Simulation summary

amorphous InGaZnO4 cooled from the melt at 270 K/ps, Ga atom (neighbours O at 1.83, 1.84, 1.85 and 1.87 Å; nearest metal Zn at 3.01 Å; 2.47 Å from the defect) at interstitial H (charge +1; as a hydroxyl; nearest metals Ga at 2.5 Å, In at 2.7 Å, Zn at 3.0 Å, In at 3.2 Å and Ga at 3.6 Å) by HSE06 ΔSCF on r2SCAN geometries (remark: not checked against measurements; a learned potential made the glass; without the cell's charged background, about 0.2 eV higher per unit of positive charge) => core-level Ga 2p binding-energy shift (relative to its element's mean in the defect-free film) 0.28 eV